DFT results

Task: estimate the r2SCAN+D4 result for BaCs$_{2}$I$_{4}$(010) surface in No. 12 (7.6 Å thick film).
Answer: IP 5.5 eV

Task: estimate the r2SCAN+D3(BJ) result for PtTiY in No. 189.
Answer: DOS within ~0.4 eV of E$_{F}$ 0.916 states/eV per atom

Q: What does DFT-LDA give for InAu$_{6}$ in No. 123 (remark: doubtful: the k-mesh, or the interpolation on it, may be too coarse)?
A: The DOS within ~0.4 eV of E$_{F}$ is 0.321 states/eV per atom.

Q: What does GGA-PBEsol give for SnAu$_{2}$Sb$_{2}$ in No. 166?
A: The DOS within ~0.2 eV of E$_{F}$ is 0.493 states/eV per atom, the G$_{VRH}$ is 19.47 GPa, the modulus of elasticity (Hill average) is 54.28 GPa, the C11 is 117.1 GPa, the C12 is 65.78 GPa and the C13 is 76.65 GPa.

Q: What does DFT-LDA give for As replacing Te (As$_\text{Te}$) (site 1 of 7) in Bi$_{3}$Sb$_{3}$S$_{2}$Te$_{7}$ in No. 1 (site fraction 1/14) (remark: doubtful: it includes the strain energy of another functional's geometry)?
A: The substitutional energy is 0.9 eV.

Task: estimate the r2SCAN+D3(BJ)-ATM result for a neutral K vacancy (V$_\text{K}$) in TaHfK$_{2}$O$_{6}$ in No. 225 (40 atoms per supercell, pure elements as reference).
Answer: energy of formation 5.4 eV

Task: estimate the HSE result for Cl replacing O (Cl$_\text{O}$) (5-fold site) in lithium sodium carbonate (NaLiCO$_{3}$) in No. 189 (site fraction 1/18).
Answer: ⟨d$_{NN}$⟩ at the dopant site 2.228 Å and relative variation of the volume per atom 7.425 %

Task: estimate the GGA-PBEsol result for Co$_{4}$MoNb$_{3}$Si$_{4}$ in No. 6.
Answer: formation energy -0.7 eV atom⁻¹

Q: What does r2SCAN+D4 give for MgIn2P2 in P63/mmc?
A: The DOS within ~0.2 eV of E$_{F}$ is 0.034 states/eV per atom.

Task: estimate the r2SCAN+SOC result for AuCu3-type In$_{3}$Yb(111) surface (13.2 Å thick film).
Answer: DOS within ~0.2 eV of E$_{F}$ 2.179 states/eV per atom

Q: What does r2SCAN+SOC give for RhIrMo$_{2}$ in No. 25?
A: The DOS within ~0.4 eV of E$_{F}$ is 0.743 states/eV per atom.

Task: estimate the GGA-PBEsol result for ZnAg$_{2}$Sc(110) surface in No. 99 (4.7 Å thick film).
Answer: WF 4.0 eV

Q: What does r2SCAN+rVV10 give for the (10-10) surface of SrNiSi2 in R-3m (6.7 Å film) (remark: doubtful)?
A: The DOS within ~0.2 eV of E$_{F}$ is 0.518 states/eV per atom.

Task: estimate the PET-MAD-S 1.6 (machine-learned potential) result for a neutral Ta-on-Nb antisite defect (Ta$_\text{Nb}$) in Nb$_{2}$Ta$_{8}$C$_{5}$ in No. 2 (30 atoms per supercell, pure elements as reference).
Answer: energy of formation -0.1 eV

Task: estimate the r2SCAN+rVV10 result for Co$_{2}$RhSc$_{3}$Ge$_{3}$(010) surface in No. 38 (16.6 Å thick film).
Answer: surface energy γ 2.4 J m⁻²

Q: What does PET-MAD-S 1.6 (machine-learned potential) give for InPt$_{2}$Y$_{2}$(100) surface in No. 127 (15.4 Å thick film)?
A: The surface energy γ is 1.4 J m⁻².

Task: estimate the r²SCAN result for MgCaBa$_{3}$(001) surface in No. 63 (12.5 Å thick film).
Answer: ⟨d$_{NN}$⟩ 3.752 Å, height difference between the highest and lowest nuclei in the film 9.924 Å and minimum distance between any two atoms 3.618 Å

Q: What does GGA-PBEsol give for Sb substituting for Pb (site 2 of 2) in PbO in P212121 (1 in 16)?
A: The theoretical widest band gap in the vicinity of the Fermi level is 1.529 eV and the theoretical highest occupied to lowest unoccupied eigenvalue gap is 0.000 eV.
In experiments on undoped PbO (litharge (α, tetragonal), P4/nmm), the band gap is 1.9 eV.

Task: estimate the vdW-DF2 result for VSeSH in No. 6.
Answer: formation energy -0.5 eV atom⁻¹

Task: estimate the r2SCAN+rVV10 result for Ru4Co3Ir5 in C2.
Answer: DOS within ~0.4 eV of E$_{F}$ 1.022 states/eV per atom, spin polarisation near the Fermi level -12.42 % and largest local magnetic moment (spin contribution) 1.709 Bohr magnetons

Task: estimate the PET-OMAD-S (machine-learned potential) result for CaYIr2Ga in Imm2.
Answer: formation energy -0.7 eV atom⁻¹

Task: estimate the GGA-PBEsol result for KHSe$_{3}$ in No. 2.
Answer: polycrystalline shear wave velocity 1.434 km/s and θ$_{D}$ from the mean sound velocity 161.8 K

Q: What does r2SCAN+D3(BJ) give for an ultrathin sheet of H$_{3}$CdSI$_{3}$ in No. 1 (2-layer)?
A: The direction-averaged hole mass m$_{h}$ (harmonic mean) is 1.359 m₀.

Task: estimate the optPBE-vdW result for an ultrathin sheet of titanium disulfide (TiS$_{2}$) in No. 186 (layer count 1).
Answer: electron affinity 5.9 eV

Task: estimate the sX-LDA result for Mn substituting for Fe in K3NaFe2O8 in P-3m1 (1 in 4) (remark: doubtful).
Answer: theoretical widest band gap in the vicinity of the Fermi level 1.445 eV

Task: estimate the HSE12 result for a neutral O interstitial defect (O$_\text{i}$) in ZrHf$_{5}$N$_{5}$ in No. 12 (44 atoms/cell).
Answer: DOS within ~0.4 eV of E$_{F}$ 0.258 states/eV per atom

Task: estimate the r²SCAN result for Ni$_{4}$Pt$_{5}$MnPd$_{4}$ in No. 38.
Answer: atomic volume 14 Å³ per atom

Q: What does AM05 give for W replacing Nb (W$_\text{Nb}$) in diniobium carbide (Nb$_{2}$C) in No. 164 (site fraction 1/18)?
A: The DOS within ~0.4 eV of E$_{F}$ is 0.478 states/eV per atom.

Task: estimate the EV93 result for Al4Te4BrClI2 in P1.
Answer: direction-averaged hole mass m$_{h}$ (harmonic mean) 0.781 m₀

Q: What does HSE give for V substituting for In in In in I4/mmm (1 in 32)?
A: The DOS within ~0.4 eV of E$_{F}$ is 0.406 states/eV per atom, the spin polarisation near the Fermi level is 3.76 %, the cell spin magnetic moment is 3.468 Bohr magnetons and the largest local magnetic moment (spin contribution) is 3.263 Bohr magnetons.

Task: estimate the AK13 result for HfCa$_{6}$Se$_{5}$S$_{3}$ in No. 42.
Answer: theoretical band gap 3.1 eV

Q: What does r2SCAN+D3(BJ)-ATM give for Te substituting for Cu in orthorhombic CuGeO3 in Pmma (1 in 8) (remark: not the ground state)?
A: The cell spin magnetic moment is 7 Bohr magnetons and the largest local magnetic moment (spin contribution) is 0.729 Bohr magnetons.